formula	system	functional	remark	⁷¹Ga quadrupolar coupling constant C_Q [MHz]
amorphous In-Ga-Zn oxide (In:Ga:Zn = 1:4:1)	Ga atom (bonded to 5 O; 3.58 Å from the defect) at an O vacancy holding one H (charge -1; as H on metal; the missing O was bonded to 1 In, 2 Ga and 1 Zn; nearest metals Zn at 2.1 Å, In at 2.2 Å, Ga at 2.2 Å, Ga at 2.8 Å and Zn at 3.1 Å)	LAK on r2SCAN geometries	such values missed their lab check; a learned potential made the glass; it may ionize in a larger cell; metals trap two of the electrons, and in HSE06 such forms are almost never as stable as charge +1	-11.1
Ga2O3 (amorphous)	Ga atom (bonded to 4 O; 3.92 Å from the defect) at an O vacancy (charge 0; the missing O was bonded to 3 Ga; nearest metals Ga at 1.4 Å, Ga at 1.5 Å, Ga at 2.8 Å, Ga at 3.2 Å and Ga at 3.3 Å)	LAK on r2SCAN geometries	such values missed their lab check; a learned potential made the glass	15.2
amorphous ternary oxide containing gallium and zinc in a mole ratio of 5 to 1	Ga atom (bonded to 4 O; 3.41 Å from the defect) at an O vacancy holding one H (charge -1; as H on metal; the missing O was bonded to 3 Ga; nearest metals Ga at 1.6 Å, Ga at 2.1 Å, Ga at 2.2 Å, Zn at 3.2 Å and Ga at 3.6 Å)	HSE06 on r2SCAN geometries	such values missed their lab check; a learned potential made the glass; metals trap two of the electrons	-22.7
amorphous ternary oxide containing indium and gallium in a mole ratio of 1 to 5	Ga atom (bonded to 4 O; 2.82 Å from the defect) at interstitial H (charge -1; as a hydroxyl; nearest metals Ga at 2.3 Å, Ga at 2.8 Å, Ga at 2.8 Å, Ga at 2.8 Å and Ga at 3.2 Å)	LAK on r2SCAN geometries	such values missed their lab check; a learned potential made the glass; the structure isn't a minimum in HSE06; metals trap two of the electrons, and in HSE06 such forms are almost never as stable as charge +1; the sign means little, as η is near 1	-14.4